molybdenum borocarbide (Mo<sub>2</sub>BC) (No. 63), (010)-oriented surface
functional: PET-MAD, on structures that it relaxed and DFT didn't
remark: on (010), nearest to C
MLIP activation barrier E<sub>a</sub> for N<sub>2</sub> dissociation from the gas phase at MLIP-optimized geometries: 2.19 eV
co-adsorption energy of neighbouring N<sub>2</sub> fragments from a machine-learning interatomic potential at its own optimised geometries: 0.46 eV

C15b Ni<sub>5</sub>Zr (111) surface
functional: PET-MAD, on structures that it relaxed and DFT didn't
remark: on the second side of (111), nearest to Ni
MLIP activation barrier E<sub>a</sub> for N<sub>2</sub> dissociation from the gas phase at MLIP-optimized geometries: 0.62 eV
energy barrier for N<sub>2</sub>(ads) dissociation from a machine learning force field (MLFF), with structures optimised by the same model: 1.47 eV
MLIP transition-state energy for N<sub>2</sub> dissociation on MLIP-relaxed structures: 0.62 eV
co-adsorption energy of neighbouring N<sub>2</sub> fragments from a machine-learning interatomic potential at its own optimised geometries: -0.77 eV

GaMgLa (11-21) surface (No. 189)
functional: PET-MAD, on structures that it relaxed and DFT didn't
remark: on the LaGa side of (11−21), with the saddle 0.65 eV below the gas
MLIP activation barrier E<sub>a</sub> for N<sub>2</sub> dissociation from the gas phase at MLIP-optimized geometries: 0.00 eV

Pr2MgNi2 (P4/mbm), (201) surface
functional: PET-MAD, on structures that it relaxed and DFT didn't
remark: on (201), with the saddle 1.35 eV below the gas
MLIP activation barrier E<sub>a</sub> for N<sub>2</sub> dissociation from the gas phase at MLIP-optimized geometries: 0.00 eV

ReMo<sub>4</sub>P<sub>5</sub> (001) surface (No. 38)
functional: PET-MAD (on structures that it relaxed, not DFT)
MLIP activation barrier E<sub>a</sub> for N<sub>2</sub> dissociation from the gas phase at MLIP-optimized geometries: 0.61 eV
energy barrier for N<sub>2</sub>(ads) dissociation from a machine learning force field (MLFF), with structures optimised by the same model: 1.77 eV

SnIrTh (11-21) surface (No. 189)
functional: PET-MAD (on structures that it relaxed, not DFT)
MLIP activation barrier E<sub>a</sub> for N<sub>2</sub> dissociation from the gas phase at MLIP-optimized geometries: 0.29 eV
energy barrier for N<sub>2</sub>(ads) dissociation from a machine learning force field (MLFF), with structures optimised by the same model: 1.01 eV

DyNi2Ge2 (I4/mmm), (103) surface
functional: PET-MAD (on structures that it relaxed, not DFT)
MLIP activation barrier E<sub>a</sub> for N<sub>2</sub> dissociation from the gas phase at MLIP-optimized geometries: 2.25 eV
energy barrier for N<sub>2</sub>(ads) dissociation from a machine learning force field (MLFF), with structures optimised by the same model: 2.67 eV

Co<sub>3</sub>Tc<sub>3</sub>MgP<sub>4</sub> (20-21) surface (No. 187)
functional: PET-MAD (on structures that it relaxed, not DFT)
MLIP activation barrier E<sub>a</sub> for N<sub>2</sub> dissociation from the gas phase at MLIP-optimized geometries: 0.47 eV
energy barrier for N<sub>2</sub>(ads) dissociation from a machine learning force field (MLFF), with structures optimised by the same model: 1.68 eV